Computed values

Nb2Mo (I4/mmm) / PBEsol / density of states within about 0.2 eV of the Fermi energy: 0.878 states/eV per atom / mean Fermi velocity ⟨vF⟩: 5.536 10⁵ m/s
ZrTi3Mn2 (P4/mmm), V substituting for Mn, 1 in 8 / r²SCAN / substitutional energy: 0.16 eV
Ti3Sn(010) surface (Cmcm), 15.6-Å-thick slab / r²SCAN / theoretical E_gap: 0.00 eV
MgCd5Se2Te4 (P3m1) / HSE06 / theoretical largest energy gap near the Fermi level: 1.291 eV / theoretical highest occupied to lowest unoccupied eigenvalue gap: 1.291 eV
FeCo2Pt3Ni2 (P4mm), Au dopant on a Co site (Au_{Co}) (next to 4 Co and 8 Pt), 25% Au-doped / PBEsol+DMFT / maximum long-time d-shell magnetic moment in the paramagnetic phase: 2.524 Bohr magnetons / maximum instantaneous local moment of a d shell: 2.756 Bohr magnetons
La2Lu2Co2Sn5 (Cm) / LDA / density of states within about 0.4 eV of the Fermi energy: 0.708 states/eV per atom
Ag3InGa3(0001) surface (P63/mmc), 9.5-Å-thick slab / SG4 (remark: doubtful: it includes the strain energy of another functional's geometry) / surface energy per unit area: 0.63 J/m2
Cs5Nb2S4Cl9 (Immm), Ti dopant on a Nb site (Ti_{Nb}), site fraction 1/4 / HSE06 / theoretical largest energy gap near the Fermi level: 1.659 eV / theoretical highest occupied to lowest unoccupied eigenvalue gap: 1.659 eV / net spin magnetisation per cell: 1 Bohr magnetons / maximum local spin moment: 0.447 Bohr magnetons